Computed values

compound, case, functional, remark, result
GeO + H⁺ + 2e⁻ channel in the electron ionization of gas-phase Ge(O)H, -, PBE0-D3(BJ)//ωB97X-D3(BJ), not checked against measurements, thermochemical threshold energy at 0 K 14.38 eV
CH3CH2CH2* → CH3CH2CH* + H* on Rh(111), -, rev-vdW-DF2, this method missed its lab check, activation barrier from the adsorbed reactant 0.23 eV
the hcp Ru(0001) / 3.5 Cl atoms per nm² / hcp Ru(0001) junction, "listed from the bottom up, close-packed rows parallel", LAK + Landauer transport, the same calculation in r2SCAN missed its lab check on sharp joins of pure metals; an idealized interface; a lower structure may exist, specific resistance 0.396 fΩ m²; mean electron reflection probability 40.3 %; Landauer conductance per area 1.019 ×10¹⁵ S/m²
CuAu-I Ga0.5Al0.5As, "Au_Ga, ordered phase of the alloy", DFT-r2SCAN, the spin is unsure, "unpaired electrons (charge 0) 2; unpaired electrons (charge -1) 1; unpaired electrons (charge -2) 0.0; local moment on the Au atom (charge 0, in its PAW sphere) 0.27 μB; local moment on the Au atom (charge -1, in its PAW sphere) 0.15 μB"